crystal & symmetry & method & result \\
\hline
ordered In$_{0.25}$Ga$_{0.5}$Al$_{0.25}$Sb & Pmn2$_1$, #31 & r²SCAN+rVV10 & energy relative to competing phases 23 meV atom⁻¹; cohesive energy E$_c$ 3.15 eV/atom \\
PbTh2N2 & I4/mmm & DFT (r2SCAN) & energy relative to competing phases -24 meV atom⁻¹ \\
Na2TlAlTe4 & I-42m & r²SCAN+rVV10 & energy relative to competing phases 53 meV atom⁻¹ \\
AlInSiO$_4$ & Pna2$_1$, #33 & DFT (r2SCAN) & energy relative to competing phases 35 meV atom⁻¹ \\